DFT results

- Zr3GaAl3 (space group C2/m): r²SCAN Vzz(Ga) 5.68 ×10²¹ V/m², EFG asymmetry (Ga) 0.04, unsigned quadrupole coupling constant (QCC) of Ga 23.5 MHz, max. NQR freq. (Ga) 11.7 MHz
- ZrCuGeAs (space group P4/nmm): r²SCAN Vzz(As) -19.8 ×10²¹ V/m², EFG asymmetry (As) 0.00, unsigned quadrupole coupling constant (QCC) of As 149 MHz, max. NQR freq. (As) 74.4 MHz
- Y2Ag3GeTe6 (space group C2/m): r²SCAN+rVV10 Vzz(Y) -1.10 ×10²¹ V/m², EFG asymmetry (Y) 0.79, Vzz(Ge) 3.19 ×10²¹ V/m², EFG asymmetry (Ge) 0.02, unsigned quadrupole coupling constant (QCC) of Ge 15.1 MHz, max. NQR freq. (Ge) 2.52 MHz
- La3Au2Zn (space group P4/mmm): r²SCAN Vzz(Zn) 1.84 ×10²¹ V/m², EFG asymmetry (Zn) 0.00, unsigned quadrupole coupling constant (QCC) of Zn 5.41 MHz, max. NQR freq. (Zn) 1.62 MHz
- LaBi2O4At (space group P4/mmm): r²SCAN Vzz(At) 20.5 ×10²¹ V/m², EFG asymmetry (At) 0.00
- Dy7C2OI12 (space group P-1): r²SCAN+rVV10 Vzz(O) 1.47 ×10²¹ V/m², EFG asymmetry (O) 0.16, unsigned quadrupole coupling constant (QCC) of O 0.909 MHz, max. NQR freq. (O) 0.271 MHz
- EuCo2P2 (space group I4/mmm): r²SCAN Vzz(Eu) -3.59 ×10²¹ V/m², EFG asymmetry (Eu) 0.00, unsigned quadrupole coupling constant (QCC) of Eu 78.5 MHz, max. NQR freq. (Eu) 23.5 MHz, Vzz(Co) -1.32 ×10²¹ V/m², EFG asymmetry (Co) 0.00
- RbKSn2As2 (space group P3m1): r²SCAN+rVV10 Vzz(Rb) -4.42 ×10²¹ V/m², EFG asymmetry (Rb) 0.00, unsigned quadrupole coupling constant (QCC) of Rb 14.3 MHz, max. NQR freq. (Rb) 7.13 MHz, Vzz(K) -0.95 ×10²¹ V/m², EFG asymmetry (K) 0.00